Computed values

1. monoclinic HfSe2S (space group P2_1/m, monoclinic), temperature: 300: r2SCAN+D4 largest principal value of the lattice thermal conductivity tensor at 300 K from r²SCAN with van der Waals interactions 3.4 W/(m·K), Tr(κ_L)/3 of the isotopically pure material at 300 K (BTE, r2SCAN functional) 1.93 W/(m·K), mean phonon Γ/ω (r2SCAN+vdW, 300 K) 6.3 %, ratio of coherence conductivity κ_c to total lattice thermal conductivity κ_L at 300 K (BTE with the r2SCAN functional) 7 %, τ_4ph⁻¹/τ_tot⁻¹ for heat-carrying modes (r2SCAN-BTE, T = 300 K) 24 %, mean free path above which phonons carry half of the heat at 300 K (Boltzmann transport, r²SCAN) 5.3 nm
2. tetragonal LiCa2NTe (space group P4/mmm, tetragonal): r2SCAN volume 20.3 Å³ per atom
3. monoclinic Na2AgSbS3 (space group Cm, monoclinic): r2SCAN, averaged at 300 K average hole effective mass 0.88 m0
4. rhombohedral RbTaB6O12 (space group R-3c, rhombohedral): DD-r2SCANH with spin-orbit coupling calculated E_g 8.56 eV
5. ScSeCl (space group Pmmn): r2SCAN+D4 formation energy from the elements -2.20 eV per atom
6. Pd2AuHg (space group I4/mmm): r2SCAN theoretical density 15.06 g cm⁻³, E_coh 3.23 eV per atom, DOS at the Fermi level 0.226 per eV per atom
7. tetragonal Ba2SeCl2 (space group P-4m2, tetragonal): r2SCAN ε_∞ 3.66
8. ZrBeB4 (space group Cmmm): PBE theoretical density 4.59 g cm⁻³, signed distance to the hull of all other phases (positive above) 12 meV per atom, E_coh 6.32 eV per atom, DOS at the Fermi level 0.16 per eV per atom
9. monoclinic Cs4PtAu3 (space group C2/m, monoclinic): r2SCAN+rVV10 net magnetization 0.00 Bohr magnetons per atom
10. WSbAsO6 (space group Pc): HSE06 calculated E_g 2.80 eV
11. tetragonal TaPt (space group P4/mmm, tetragonal): PBEsol minimum eigenvalue of the electron-phonon resistivity tensor ρ_e-ph at 300 K 10.02 uOhm cm, ρ_max/ρ_min over crystal directions 1.02, Ziman resistivity ρ_e-ph at T = 77 K 1.68 uOhm cm, phonon-limited temperature coefficient of resistivity α (300 K) 0.36 % per K, Drude transport lifetime τ_tr at T = 300 K 11.2 fs, PBEsol plasma energy 6.58 eV
12. orthorhombic Tl2FeIF4 (space group Amm2, orthorhombic): r2SCAN electron DOS mass 23.15 m0, minimum directional electron effective mass 39.29 m0, CB to CB+1 separation ΔE at the CBM k-point 0.25 eV, hole DOS mass 2.05 m0, smallest principal effective mass of holes 0.28 m0, VB1–VB2 splitting at the VBM 0.14 eV
13. Nb2GeB2 (space group P-6m2): phonons alone in r2SCAN, at 300 K electronic mean free path ℓ at T = 300 K calculated with r²SCAN 8.1 nm
14. hexagonal BaH2 (space group P6_3/mmc, hexagonal): r2SCAN+rVV10 max. Brillouin FOM (n⁷p²/ρv) 571.9 10⁻⁹ m² s/kg, pressure coefficient of the mean refractive index 20.50 10⁻³ per GPa, maximum stress-optic coefficient 6.89 per TPa, maximum M_2 (longitudinal acoustic mode) 24.1 10⁻¹⁵ s³/kg
15. rhombohedral Na3AlF6 (space group R3, rhombohedral): HSE06 calculated minimum direct band gap 9.22 eV
16. ScZr2Ru2Cu (space group P-3m1), wavelength: 633, thickness: 10: PBE CIELAB chroma 4, planar-surface α_s 42 %, visible light transmittance of a film 10 nm thick 24 %, spectral width of the hyperbolic region 0.00 eV, ΔR between polarizations at 633 nm 2 points, average 400–700 nm optical absorption per particle volume for a small spherical nanoparticle in water 12.0 μm² per μm³
17. tetragonal NaYTiO4 (space group P-42_1m, tetragonal): HSE06 calculated E_g 4.26 eV
18. orthorhombic CaAu (space group Cmcm, orthorhombic): linear response in PBEsol electron-phonon mass enhancement parameter λ 0.30
19. orthorhombic CaPdAlSi (space group Cmcm, orthorhombic): isotropic Eliashberg theory in PBEsol isotropic Migdal–Eliashberg critical temperature 0.7 K
20. LiAlF4 (space group P3121): r2SCAN+rVV10 wavenumber of the lowest optical phonon at the Γ point 21 cm⁻¹, ω_max(Γ) with LO–TO splitting 855 cm⁻¹
21. rhombohedral ordered Y2Se1.5S1.5 (space group R32, rhombohedral): r2SCAN theoretical density 4.22 g cm⁻³, signed distance to the hull of all other phases (positive above) 34 meV per atom, E_coh 5.56 eV per atom
22. orthorhombic Li2La2AsI5 (space group Cmmm, orthorhombic): r2SCAN+rVV10 calculated minimum direct band gap 0.32 eV
23. triclinic CuSeCl7 (space group P1, triclinic): r2SCAN net magnetization 0.00 Bohr magnetons per atom
24. trigonal Li2CaO2 (space group P-3m1, trigonal): HSE06 volume 10.4 Å³ per atom
25. rhombohedral CsY3Zn4Te2 (space group R-3m, rhombohedral): r2SCAN theoretical density 5.50 g cm⁻³, signed distance to the hull of all other phases (positive above) 37 meV per atom, E_coh 3.25 eV per atom, DOS at the Fermi level 0.37 per eV per atom
26. Ag2HgSnTe4 (space group I-4): HSE06 calculated minimum direct band gap 0.50 eV
27. cubic PtZnGa (space group F-43m, cubic): PBE volume 17.9 Å³ per atom
28. monoclinic ZrSe2S (space group P2_1/m, monoclinic): HSE06+D3 calculated E_g 1.00 eV
29. monoclinic AgBiSn3Te5 (space group Cm, monoclinic), temperature: 600: PET-OMAD, anharmonic (SCPH), on a structure that the potential relaxed and DFT didn't MLIP-based SCPH lowest static phonon frequency of the superlattice at 600 K -5 cm⁻¹, static frequency of the softest cell-doubling mode at 600 K (SCPH, machine-learned potential) -2 cm⁻¹, static frequency of the lowest Γ-point optical phonon at 600 K from SCPH with a machine-learned potential -5 cm⁻¹, static frequency of the lowest Γ-point optical phonon, if polar, at 600 K from SCPH with a machine-learned potential -5 cm⁻¹, SCPH anharmonicity score at 600 K computed with a machine-learned interatomic potential 0.52, equilibrium volume at 600 K (SCPH, MLIP) 30.87 Å³ per atom
30. rhombohedral LiOCN (space group R3m, rhombohedral): r2SCAN+rVV10 net magnetization 0.00 Bohr magnetons per atom
31. WNiP2 (space group P63/mmc), element: Ni: r2SCAN, harmonic frequency of the lowest-lying optic mode at the Brillouin-zone centre (r²SCAN, imaginary taken as negative) 90 cm⁻¹, r2SCAN wavenumber of the highest optical mode at Γ excluding the non-analytical term 385 cm⁻¹, lowest phonon frequency at cell-doubling wave vectors from r2SCAN (negative values denote imaginary modes) 57 cm⁻¹, r2SCAN most negative phonon frequency (0 if no imaginary modes) 0 cm⁻¹, r²SCAN maximum phonon frequency ω_max 434 cm⁻¹, mean vibrational frequency from the r²SCAN functional 259 cm⁻¹
32. orthorhombic K3AuSn4 (space group Pmmn, orthorhombic): r2SCAN+rVV10 formation energy from the elements -0.37 eV per atom